Calculated properties

CdZn5O6 (Pmm2, orthorhombic) by HSE06 hybrid DFT → calculated Eg^dir 2.000 eV
TlTeS (P1), +2.25% biaxial strain in the (001) plane by rev-vdW-DF2 → E_strained − E_unstrained 2.429 meV atom⁻¹, mean in-plane normal stress in the tension-positive convention 0.528 GPa
Sr2TlTaO6 (C2/m, monoclinic) by MACE-MPA-0 (machine-learned potential) → Hill-averaged shear modulus GH 49.93 GPa, Hill-averaged Young's modulus 132.4 GPa, Poisson's ratio (Voigt–Reuss–Hill average) 0.326, longitudinal wave speed cL in a polycrystal 5.081 km/s, polycrystalline transverse sound velocity 2.583 km/s, elastic Debye temperature θD 352.9 K
BaLa2Se4 (Fd-3m) by PET-MAD-S 1.6 (machine-learned potential) → Hill-averaged shear modulus GH 8.60 GPa, Hill-averaged Young's modulus 24.08 GPa, elastic tensor component C11 44.17 GPa, elastic tensor component C12 37.76 GPa, elastic tensor component C44 16.25 GPa, Poisson's ratio (Voigt–Reuss–Hill average) 0.399
HfPt3B (Pm-3m, cubic), lattice fixed to that of HfRh3B by HSE06 hybrid DFT (remark: without LO-TO splitting) → highest Γ-point phonon frequency 632 cm⁻¹
Rb3Ag3Sb2 (R-3m, rhombohedral), lattice fixed to that of Cs3Ag3Sb2 by DFT (PBEsol) → wavenumber of the lowest-lying optical phonon at the Brillouin zone centre (negative if imaginary) 26.73 cm⁻¹
RuRh4Ga5 (P4/mmm), on the lattice of RuRh4Al5 by PBEsol+SOC → near-Fermi-level density of states (DOS, window half-width ≈ 0.2 eV) 0.271 states/eV per atom
GeS2 (Fdd2, orthorhombic), uniaxial strain ε = +0.8% along [010] by PET-OMAD-S (machine-learned potential) → wavenumber of the lowest-lying optical phonon at the Brillouin zone centre (negative if imaginary) 38.98 cm⁻¹
CaNiRuSi2 (I-4m2, tetragonal) by r2SCAN meta-GGA → wavenumber of the lowest-lying optical phonon at the Brillouin zone centre (negative if imaginary) 194.8 cm⁻¹
BAl3Sb4 (P-4m2, tetragonal) by DFT (PBEsol) → crystal density 4.569 g cm⁻³, nearest-neighbor distance averaged over all atoms 2.549 Å, lattice parameter along the a axis 4.171 Å, cell length c 12.09 Å, average distance from the B site to its 4 nearest neighbors 2.414 Å
Mg2Hg3Zn3Te8 (P3m1) by r2SCAN meta-GGA → mean atomic volume 32.5 Å³/atom
WMo2Pt (P42/mmc, tetragonal), lattice fixed to that of TiMo2Pt by DFT (PBEsol) → calculated electronic band gap 0.00 eV
BaAg2HfSeS3 (P1, triclinic) by DFT (PBEsol) (remark: doubtful) → static dielectric constant ε0 15.3
TaVTi4Ga2 (I4/mmm, tetragonal), +1% isotropic strain within the (001) plane by v2-sregTM → near-Fermi-level density of states (DOS, window half-width ≈ 0.2 eV) 1.147 states/eV per atom, spin polarization near the Fermi level -18.07 %, maximum spin magnetic moment on a single atom 1.351 Bohr magnetons
Li3Lu2ScPt3Pb3 (Imm2, orthorhombic) by PET-OMAD-S (machine-learned potential) → mean atomic volume 18.4 Å³/atom
Mg2CdZn2S5 (I-4m2, tetragonal), -1.5% isotropic strain within the (001) plane by DFT (PBEsol) → mean atomic volume 21.3 Å³/atom